Computed values

Crystal & Space group & Method & Calculated smallest direct gap [eV] & Theoretical density [g/cc] & Signed distance to the hull of all other phases (positive above) [meV/atom] \\
\hline
rhombohedral AlSe & R$\bar{3}$m, No. 166 & HSE06+D3 & 2.93 & 3.67 & 46 \\